Computed values

single Pd adatom on free-standing monolayer h-BN with one B monovacancy under 4% biaxial tensile strain | RPBE on r2SCAN+rVV10 geometries (remark: not checked against measurements; leaving the opening costs more) | activation energy for penetration of the sheet from the site where it lands: 1.15 eV
reaction Cu(iPr-amd)* + O* → Cu* + CH3CH(CH3)NC(CH3)(O)NCH(CH3)CH3* on Cu(111), iPr-amd: N,N'-diisopropylacetamidinate | rev-vdW-DF2 (remark: this method missed its lab check) | E$_{act}$ vs. separately adsorbed reactants: 1.64 eV
rock-salt LaTe in Fm$\bar{3}$m, cubic, r2SCAN structure | DFT-PBEsol (remark: without dispersion, so weakly bound layers or chains may lie too far apart) | ρ₀ × λ, isotropic constant electron mean free path: 14.1 ×10⁻¹⁶ Ω m²
amorphous SiO2 with 4.1 OH per nm², reaction O-H* + HfCl4 → O-HfCl3* + HCl at a full inhibitor layer of trimethoxy(phenyl)silane (bound by SiPh(OMe)3 + H* → SiC8H11O2* + CH4O; 2.1 per nm²), less one molecule per cell,, 1.45 nm² cell | r2SCAN+rVV10 (remark: not checked against measurements; one patch of a glass that a learned potential made; the reference layer relaxed to a lower form; the slab has a lower form) | transition-state energy relative to the separated reactants: -0.75 eV | activation barrier from the adsorbed state: 0.60 eV | ΔE‡ shift of the TS level by the inhibitor (inhibited − uninhibited, best site on each): -0.02 eV | E(adsorbed products) − E(separated reactants): -1.04 eV | energy of the separated products relative to the separated reactants: -0.59 eV
RuO + OH dissociation channel of the isolated RuO(OH) molecule | CCSD(T)//ωB97X-D3(BJ) (remark: not checked against measurements; some of this molecule's thresholds have a large triples correction; a ground state's spin is unsure) | BDE at 0 K: 3.96 eV
TMGa adsorbed on the clean Ni(111) surface, coverage 1.20 per nm², reacted: split into GaCH3 (on Ni) and 2 × CH3 (on Ni), 2 Ga-C bonds opened | r2SCAN+rVV10 | Bader charge of the adsorbate, summed over its original atoms: -0.37 e | ΔWF on adsorption: -1.01 eV | absolute Hirshfeld spin moment of the adsorbate: 0.07 Bohr magnetons
the gas-phase dissociation Ga(acac)3 → Ga(acac)2 + acac, acac: acetylacetonato | B2GP-PLYP-D3(BJ)//ωB97X-D3(BJ) (remark: not checked against measurements) | BDE at 0 K: 4.44 eV
wurtzite Al$_{0.75}$Sc$_{0.25}$N alloyed with Y at 8.33% of the cation sites, (0001) film at +3% biaxial strain, one quasi-random Al32Sc12Y4N48 cell, single domain | DFT (LDA) (remark: the same calculation in r2SCAN+rVV10 missed its lab check) | piezoelectric modulus d$_{33}$,f of a laterally clamped film along the surface normal: 26.17 pm/V
6-cation-layer rutile (P42/mnm) TiO$_2$(100) slab in vacuum, at +2% biaxial strain, bare | r2SCAN+rVV10 (remark: the same calculation in HSE06 missed its lab check; the k-mesh can miss a band edge) | ionisation potential from the bulk valence band maximum averaged over the two faces: 7.62 eV
gaseous Te(vinyl)2⁺, doublet, cation of: divinyltellurium | ωB97X-D3(BJ) | distance from the tellurium centre to a ligand carbon atom: 2.044 Å | ∠C–Te–C: 98 deg
bare Pt(111) surface, reaction [C5H6O2]H* + MoCl5 → [C5H6O2]MoCl4* + HCl at a full inhibitor layer of acetylacetone (enol) (bound by Hacac → C5H7O2* + ½ H2; 2.4 per nm²), 1.67 nm² cell, gas at 10 Pa | transition-state theory on r2SCAN+rVV10 (remark: not checked against measurements; with estimated vibrations) | Arrhenius activation energy of the surface reaction starting from the adsorbed state at 400 °C: 0.84 eV | log10(A / s⁻¹) for the reaction from the adsorbed state at 400 °C: 13.2 | log10 of the rate constant from the adsorbed state in s⁻¹ at 400 °C: 6.9 | log10 of the rate constant of the reverse reaction in s⁻¹ at 400 °C: 10.2 | Arrhenius-form activation energy for release of the gaseous product from the surface at 400 °C: 0.37 eV | base-10 logarithm of the Arrhenius A factor for release of the gaseous product from the surface, in s⁻¹, at 400 °C: 15.6
a-Al$_2$O$_3$ with an OH site density of 7.2 sites/nm², reaction O-H* + Ru(EtCp)2 → O-Ru(EtCp)* + EtCpH (Ru(EtCp)2 = bis(ethylcyclopentadienyl)ruthenium), 1.11 nm² cell, gas at 10 Pa | transition-state theory on rev-vdW-DF2//r2SCAN+rVV10 (remark: this method missed its lab check on sticking probabilities; includes a surface proton's move; one patch of a glass that a learned potential made; the slab has a lower form) | log10 of net reaction events per site per second at 150 °C, disregarding competing reactions: -14.3 | log10 of net reaction events per site per second at 250 °C, disregarding competing reactions: -11.9 | log10 of net reaction events per site per second at 350 °C, disregarding competing reactions: -10.4 | log10 of net reaction events per site per second at 450 °C, disregarding competing reactions: -9.3
iridium cluster (n = 5) on a monolayer MoTe$_2$ support, lowest form found, unreacted with the surface | r2SCAN+rVV10 (remark: this method missed its lab check; rests on an intact structure that is metastable against reacting with the surface) | dissociation energy for loss of one atom as an isolated adatom: 1.81 eV | splitting energy into 3-atom + 2-atom adsorbed clusters: 3.56 eV
dissociation of adsorbed SiClI$_2$ into SiI$_2$* and Cl* on Si-terminated t-WSi$_2$(112) (tetragonal) | harmonic transition-state theory on optB88-vdW//rev-vdW-DF2 (remark: the same calculation in rev-vdW-DF2 missed its lab check on barriers; no saddle was found on the path) | base-10 logarithm of the forward reaction rate constant in s⁻¹ at 200 °C: 9.9 | base-10 logarithm of the forward reaction rate constant in s⁻¹ at 300 °C: 10.5 | base-10 logarithm of the forward reaction rate constant in s⁻¹ at 400 °C: 11.0
HfO2/nitrided SiO2 on Si(001), O atom (bonded to 2 Si at 1.62 to 1.71 Å with an angle of 148°; 1.7 Å from the defect's centre; at the Si/SiO2 interface at the channel's lower face) at a Si dangling bond (backed by two Si and one O) (charge -1; at the Si/SiO2 interface at the channel's lower face) in a stack | PBEsol ΔSCF on HSE06 geometries (remark: atoms' shifts narrowly missed their lab check; one small model of the interface) | O 1s XPS chemical shift from the mean line inside the amorphous SiO$_2$ on the top face of the channel in the defect-free stack: -1.79 eV | initial-state part of the O 1s shift (relative to the mean line inside the amorphous SiO2 on the channel's upper face without the defect): -0.66 eV | final-state (screening) part of the O 1s shift (relative to the mean line inside the amorphous SiO2 on the channel's upper face without the defect): -1.13 eV
the fcc Ir(111) / 12.1 Si atoms per nm² / fcc Ir(111) junction, listed from the bottom up, close-packed rows parallel, the two leads twinned | DFT (r2SCAN) (remark: an idealized interface) | Bader charge transfer per unit area, Si (positive when the Si donates electrons): 18.3 e/nm²